indium niobate (C2/m), Pb replacing In (Pb_In), 1 out of 6; DFT-PBEsol; ΔE_sub 2.47 eV
Au7In6Sn2 (R3), Ga replacing In (Ga_In) (11-fold site), 1 out of 12; DFT-r2SCAN; ΔE_sub -0.04 eV
brownmillerite dicalcium aluminate, Sr replacing Ca (Sr_Ca), 1 out of 8; SevenNet-0 (machine-learned potential); ΔE_sub 0.48 eV
Sr3IrN3 (P63/m), O replacing N (O_N), 1 out of 12; DFT-PBEsol; ΔE_sub -2.70 eV
LiNbO3-type zinc metatitanate (R3c), Cd replacing Ti (Cd_Ti), 1 out of 8; DFT-PBEsol; ΔE_sub 9.45 eV
calcium orthostannate (Imma), Pb replacing Sn (Pb_Sn), 1 out of 4; DFT-HSE06; ΔE_sub 2.63 eV
Sc3In2Al (P4/mmm), Cd replacing In (Cd_In), 1 out of 8; SevenNet-l3i5 (machine-learned potential); ΔE_sub 0.32 eV
Ca2Ag (I4/mmm), Au replacing Ag (Au_Ag), 1 out of 9; DFT-PBEsol; ΔE_sub -1.03 eV
Hf2Ti2Al3 (Cmmm), Na replacing Hf (Na_Hf), 1 out of 8; DFT-r2SCAN; ΔE_sub 3.10 eV
BiAlF6 (R-3), Ge replacing Bi (Ge_Bi), 1 out of 4; r²SCAN+rVV10; ΔE_sub 2.23 eV
chalcopyrite zinc tin nitride (I-42d), Se replacing N (Se_N), 1 out of 16; DFT-PBEsol; ΔE_sub 0.99 eV
ordered Mg0.2Zn0.8Sc (P4/mmm), Ti replacing Sc (Ti_Sc) (site 3 of 3), 1 out of 20; DFT-PBEsol; ΔE_sub 0.68 eV
NaInP (C2/m), Ge replacing P (Ge_P), 1 out of 12; PET-MAD-S 1.6 (machine-learned potential); ΔE_sub 0.98 eV
BaCaCu2Si2 (P-3m1), Sb substituting for Si, 1 in 8; DFT-PBEsol (remark: doubtful); ΔE_sub -0.85 eV
Cd7S6Se (R3m), As replacing S (As_S) (site 2 of 6), 1 out of 18; GAM (remark: doubtful: it includes the strain energy of another functional's geometry); ΔE_sub 2.42 eV
Mo3Ir (Pm-3n), La substituting for Mo, 1 in 24; DFT-r2SCAN; ΔE_sub 2.94 eV
Sr2ZnGa3Al4 (P-4m2), Hg substituting for Ga (4-fold site), 1 in 12; r²SCAN+SOC; ΔE_sub 0.12 eV
stannite Cu2ZnSiTe4 (I-42m), Pb replacing Cu (Pb_Cu), 1 out of 8; PBEsol+D3 (remark: doubtful: it includes the strain energy of another functional's geometry); ΔE_sub 1.19 eV
chalcopyrite CuBSe2 (I-42d), Ge substituting for B, 1 in 8; PBEsol+D3 (remark: doubtful: it includes the strain energy of another functional's geometry); ΔE_sub 1.10 eV
SrScP (P4/nmm), S replacing P (S_P), 1 out of 8; PET-OMat-S (machine-learned potential); ΔE_sub -0.59 eV
WSnO4 (P213), Al substituting for Sn, 1 in 4; DFT-PBEsol; ΔE_sub -0.50 eV
silver thiophosphate (Pmn21), Bi replacing Ag (Bi_Ag) (site 1 of 2), 1 out of 12; r²SCAN+D3(BJ); ΔE_sub 0.86 eV
tantalum phosphide (I41md), Sc replacing Ta (Sc_Ta), 1 out of 18; DFT (LDA) (remark: doubtful: it includes the strain energy of another functional's geometry); ΔE_sub -0.02 eV
AgCu6 (I4/mmm), Au replacing Ag (Au_Ag), 1 out of 5; SevenNet-0 (machine-learned potential); ΔE_sub -0.27 eV